First-principles data

Within r2SCAN meta-GGA, LiAlB₂O₅ [C2/c] (evaluated at temperature T = 300 K) is found to have an a-axis phonon thermal conductivity κph of 2.7 W/m-K, a κph ∥ b of 2.8 W/m-K and a lattice part of the thermal conductivity along c of 3.6 W/m-K.
Within r2SCAN meta-GGA, sodium persulphate [P-1] (evaluated at temperature T = 300 K) is found to have a lattice thermal conductivity (kL) of 1.4 W/m-K, a lattice contribution to thermal conductivity in the isotopically pure limit of 1.5 W/m-K, a lattice thermal conductivity including grain-boundary scattering (100 nm grains) of 1.3 W/m-K, a lattice thermal diffusivity αL of 0.66 mm²/s and a heat-capacity-weighted relative anharmonic linewidth (% of phonon frequency) of 4.7.
potassium lutetium double phosphate [P2₁/m] (evaluated at temperature T = 300 K) was studied in r2SCAN meta-GGA, where its a-axis phonon thermal conductivity κph equals 0.78 W/m-K, its κph ∥ b equals 1.7 W/m-K and its lattice part of the thermal conductivity along c equals 1.1 W/m-K.
Within r2SCAN meta-GGA, NaAlSi3O8 [P-1] (at 300 K) is found to have an a-axis phonon thermal conductivity κph of 2.0 W/m-K. As measured, it has a thermal conductivity of 2.31 W/(m K) (albite, 293 K).